## monoclinic NiB2O4 in No. 15
r2SCAN+rVV10 results
volume: 7.6 Å³ per atom

## ScRe3OsSi2 in Amm2
DFT-PBEsol results
mean linear thermal expansion at 300 K in the full quasi-harmonic approximation by PBEsol: 5.7 10⁻⁶/K
share of the other modes' expansion at 300 K that stiffening modes cancel, by PBEsol: 0.0 %

## hexagonal CaPd3Al2 in No. 191
DFT-r2SCAN results
volume: 17.7 Å³ per atom

## tetragonal ErMgSn in No. 139
DFT-PBE results
energy of formation: -0.55 eV per atom

## triclinic CsReF6 in No. 2
r2SCAN+rVV10 results
spin polarisation of a current along its best direction: 0.0 %
largest altermagnetic splitting: 0.00 eV
mean altermagnetic splitting: 0.000 eV

## monoclinic Ca2Au2Ge in No. 15
DFT-r2SCAN results
energy of formation: -0.74 eV per atom

## orthorhombic NiIrTaTe2 in No. 62
r2SCAN+rVV10 results
volume: 20.6 Å³ per atom

## VO in C2/m
r2SCAN+U results
computed band gap: 0.00 eV